According to r2SCAN+rVV10, the sodium barium magnesium chloride NaBaMg₂Cl₇ in Imma has a density ρ of 2.76 g/cm3, a formation energy ΔEcp relative to the most competing phases of 41 meV/atom and an atomisation energy per atom of 3.85 eV per atom. At the rev-vdW-DF2 level, marcasite-type osmium ditelluride shows a density ρ of 10.55 g/cm3 and a formation energy ΔEcp relative to the most competing phases of -49 meV/atom. According to r2SCAN meta-GGA, the rhodium titanium selenide RhTi₃Se₆ in P-31m has a density ρ of 6.02 g/cm3, a formation energy ΔEcp relative to the most competing phases of 14 meV/atom, an atomisation energy per atom of 4.63 eV per atom and a density of states at the Fermi level of 0.49 per eV per atom. According to r2SCAN+rVV10, the cesium hafnium nitride Cs₃Hf₁₂N₁₆ in P-6 has a density ρ of 10.09 g/cm3, a formation energy ΔEcp relative to the most competing phases of 61 meV/atom, an atomisation energy per atom of 6.84 eV per atom and a density of states at the Fermi level of 0.08 per eV per atom.